Crystal	Space group	Method	Remark	Result
MgMoO4·H2O	P-1, No. 2	r2SCAN	-	net moment 0.00 μB per atom
CoS2O7	C2	r2SCAN+U	the magnetic order is undecided	largest atomic moment 2.65 μB; magnetisation 0.26 T; lead of parallel spins over the best other order 0.0 meV per magnetic atom
Ag1 Br6 Cr1 Cs2	Fm-3m, No. 225	r2SCAN+rVV10	-	largest atomic moment 2.91 μB; magnetisation 0.00 T; lead of parallel spins over the best other order -7 meV per magnetic atom
Co2 Se4 Zn1	Fd-3m, No. 227	r2SCAN	-	net moment 0.00 μB per atom